Calculated properties

rev-vdW-DF2//r2SCAN+rVV10 predicts that the reaction AsH3(g) → AsH2* + H* (dissociative adsorption; AsH2 goes to the Ga atom and H to the As atom) at two bonded surface atoms (bare Ga and bare As) on bare Al0.5Ga0.5As(110) surface (periodic surface cell, 1.36 nm²) (remark: not checked against measurements; one random arrangement of the alloy) has a binding energy before reaction (negative if bound) of -0.52 eV and an energy change on going from the separated reactants to the product of -0.55 eV.
r2SCAN+rVV10 gives the reaction O-H* + Hf(NMe2)4 → O-Hf(NMe2)3* + HNMe2 (Hf(NMe2)4 = tetrakis(dimethylamido)hafnium) at a full inhibitor layer of bis(dimethylamino)dimethylsilane (bound by SiMe2(NMe2)2 + H* → SiC4H12N* + C2H7N; 1.8 per nm²) on a-Al2O3 with an OH site density of 7.2 sites/nm² (simulation cell cross-section 1.11 nm²) (remark: one patch of a glass that a learned potential made; the slab has a lower form) a net Bader charge of the reacting O atom at the TS of -1.50 e, a net Bader charge of the reacting H atom at the TS of 0.57 e, a net Bader charge of the reacting Hf atom at the TS of 2.47 e and a net Bader charge of the reacting N atom at the TS of -1.27 e.
r2SCAN+rVV10 predicts that a near-interface hydrogen interstitial in a-HfO2/ML-MoS2 (5.9 Å into the amorphous HfO2 from interface 2, bonded to 1 O at charge +1, bonded to 2 Hf at charge -1, Fermi level at the VBM of monolayer MoS2, against H2 molecules) (remark: one site in one model; not checked against measurements) has a formation energy of the defect with charge q = -1 of 3.47 eV.
r²SCAN gives cadmium-doped wurtzite ZnO (33.3% of cation sites) (0 GPa, one Zn32Cd16O48 quasirandom supercell, lowest of the unconstrained ferroelectric switching paths found, 48 formula units) (remark: not checked against measurements) a switching barrier Eb of 52.1 meV per formula unit.